Computed values

TlBiTiSnO6 (R3m) by DD-r²SCANH with spin-orbit coupling => calculated electronic band gap 3.22 eV
CuAu-ordered Ga₀.₅Al₀.₅As (No. 115), temperature: 300 by DFT (r2SCAN) => κL along the highest-κ direction at 300 K (r2SCAN, BTE) 45.70 W/m·K, average LTC at 300 K excluding isotope scattering, from r2SCAN Boltzmann transport calculations 44.28 W/m·K, proportion of heat-carrying phonon scattering due to four-phonon interactions in an r2SCAN BTE calculation at 300 K 10.0 %, thermal-conductivity-weighted median phonon mean free path at 300 K from r2SCAN BTE calculations 245.3 nm, κL along a at 300 K (BTE, r2SCAN) 45.70 W/m·K, BTE-calculated b-direction phonon thermal conductivity κph at 300 K in r2SCAN 45.70 W/m·K [expt.: Ga0.5Al0.5As (alloy, F-43m): thermal conductivity 11 W/(m K) (alloy)]
ordered Mg₂.₅Zn₀.₅SbAs (No. 156) by DFT (r2SCAN) => crystallographic density Dx 4.22 g/cm^3, formation energy ΔEcp relative to the most competing phases 40 meV per atom, cohesion energy 2.62 eV/atom
ZnGaGeN3 (P21), temperature: 300 by Boltzmann equation in the hybrid HSE06 => direction-averaged lattice thermal conductivity κ_lat at 300 K from the HSE06 phonon BTE 80.57 W/m·K, HSE06-BTE phonon thermal conductivity at 300 K, minimised over all directions 74.90 W/m·K, ratio of maximum to minimum directional lattice thermal conductivity at 300 K from the Boltzmann transport equation with HSE06 1.15, average phonon broadening relative to mode frequency at 300 K from the BTE with the HSE06 hybrid functional 0.46 %, ratio of coherences' conductivity κC to total lattice thermal conductivity at 300 K (Boltzmann equation, HSE06) 0.44 %
NiCuAl3 (P3m1) by DFT (r2SCAN) => shear modulus G 95 GPa, elastic modulus (E) 229 GPa
TeO (No. 131) by DFT (r2SCAN) => mean atomic volume 18.8 A^3/atom
calcite-type GaBO₃, (10-14) surface plane by DFT (r2SCAN) => IP 7.78 eV
NbTbO₄ (No. 141) by hybrid DFT (HSE06) (remark: 4f levels left out) => calculated smallest direct gap 5.70 eV
AlMg₂LiO₄ (No. 65) by r²SCAN+rVV10 => mean atomic volume 8.6 A^3/atom
GaGd₃O₆ (No. 36), (221) surface plane by DFT (r2SCAN) (remark: may be polar) => γ_surf 1.19 J m-2
Hg₂GeSe₄ (No. 111) by r²SCAN+rVV10 => ΔHf -0.26 eV/atom
PbTl₆Br₈ (No. 148) by HSE06, with r²SCAN's spin-orbit correction => calculated photodiode band gap 3.14 eV
PtSiS (No. 198), (110) surface plane by r²SCAN+rVV10 => γ_surf 1.79 J m-2
Al₄As₂S₃ (No. 9) by r²SCAN+rVV10 => magnetic moment per atom 0.00 Bohr magnetons per atom
Cu₂TlSe₂ (No. 139) by DFT (r2SCAN) => logarithmic moment ω_log of the Eliashberg spectral function at the r2SCAN level 9.2 meV, twice the first moment of the Eliashberg function α²F(ω) 48 meV²
In₃MgON₃ (No. 26), (210) surface plane by r²SCAN+rVV10 => γ_surf 1.52 J m-2